Calculated properties

mBEEF predicts that rhombohedral Al3NiPt2 (R3m) (+0.5% biaxial strain in the (11-20) plane) has a density of states within about 0.2 eV of the Fermi level of 0.456 states/eV per atom.